First-principles data

an Al vacancy near the interface of pseudomorphic Al0.25Ga0.75N on GaN(0001), 6.1 Å into the Al0.25Ga0.75N from interface 2, the N face, (000-1), of GaN against Al0.25Ga0.75N, at a site bonded to 4 N by HSE (remark: one site in one model; the defect moves or rebonds away from this site) -> total spin magnetisation in charge state +2 1 μB, d(N–N), shortest across the vacancy in the +2 charge state 1.41 Å, largest Hirshfeld-projected spin on any one atom, an N atom, charge state +2 0.43 μB